Simulation summary

orthorhombic ReAlSi (rhenium aluminum silicide) (space group Imm2) was studied in r²SCAN, where its formation energy equals -0.49 eV per atom.
trigonal Ge$_2$Sb$_2$Te$_3$Se$_2$ (space group P$\bar{3}$m1) was studied in vdW-DF-cx, where its formation energy equals -0.15 eV per atom.
rhombohedral HCl (space group R3) was studied in r²SCAN+rVV10, where its formation energy equals -0.61 eV per atom.
Within r²SCAN, hexagonal ReTc$_2$C (rhenium technetium carbide) (space group P$\bar{6}$m2) is found to have a formation energy of -0.06 eV per atom.
Within r²SCAN, hexagonal Zr-Ir-Pb compound Zr$_6$IrPb$_2$ (space group P$\bar{6}$2m) is found to have a formation energy of -0.48 eV per atom.
Within r²SCAN+rVV10, monoclinic Tl$_2$FeGaSe$_4$ (thallium iron gallium selenide) (space group Cm) is found to have a formation energy of -0.51 eV per atom.
Within r²SCAN, monoclinic BPO$_4$ (space group P2/c) is found to have a formation energy of -2.45 eV per atom.
Within r²SCAN+rVV10, orthorhombic InI (indium iodide) (space group Cmcm) is found to have a formation energy of -0.52 eV per atom. Experimentally, it has a formation enthalpy of -116 kJ/mol (orthorhombic).
Within r²SCAN+rVV10, trigonal CaI$_2$ (calcium iodide) (space group P$\bar{3}$m1) is found to have a formation energy of -1.85 eV per atom. Experimentally, CaI2 (P-3m1) has a formation enthalpy of -1.84 eV/atom (298 K).
tetragonal LiRaF$_3$ (lithium radium fluoride) (space group P4/nmm) was studied in HSE06, where its formation energy equals -3.48 eV per atom.
Within r²SCAN+rVV10, hexagonal ScCrC$_2$ (scandium chromium carbide) (space group P6$_3$/mmc) is found to have a formation energy of -0.41 eV per atom.
trigonal ZnGa$_2$TiN$_4$ (zinc gallium titanium nitride) (space group P3m1) was studied in r²SCAN, where its formation energy equals -0.81 eV per atom.